Calculated properties

gaseous CuCp(OH), name: (cyclopentadienyl)(hydroxo)copper | ωB97M-V//ωB97X-D3(BJ) (remark: not checked against measurements; the double hybrid and the other functionals disagree) | EA_vert: 1.82 eV | adiabatic electron affinity (anion optimises to a rearranged structure): 2.28 eV | vertical detachment energy (VDE) of the structurally rearranged anion: 2.78 eV
Ge-Ge bond breaking by HF in aqueous germanium etching (cluster model GeH(GeH3)F-GeH3), with 3 extra explicit water molecules and 1 M etchant, via an associative route | r2SCAN-D4/SMD//B3LYP-D4 (remark: this method missed its lab check; ωB97M-V's barriers for Ge and SiGe are far above those from measured etch rates) | Gibbs free energy of activation ΔG‡ at 25 °C for the greatest climb from the reactants or any previously reached minimum: 139.2 kJ/mol | log10 of the pseudo-first-order Eyring rate constant per bond in s⁻¹ at 25 °C and 1 mol/L etchant: -11.6
gaseous GeF2I2, name: difluorodiiodogermane | CCSD(T)//ωB97X-D3(BJ) (remark: not checked against measurements) | adiabatic ionization energy: 10.08 eV | adiabatic electron affinity: 2.26 eV
a-GaZnO (Ga:Zn = 1:5), Ga atom (bonded to 4 O; 3.09 Å from the defect) at an O vacancy (charge +2; the missing O was bonded to 1 Ga and 2 Zn; nearest metals Zn at 2.3 Å, Zn at 2.6 Å, Zn at 2.7 Å, Zn at 2.7 Å and Ga at 3.1 Å) | LAK on r2SCAN geometries (remark: such values missed their lab check; a learned potential made the glass; includes a lasting rearrangement of the glass) | C_Q (e²qQ/h) of ⁷¹Ga: 25.9 MHz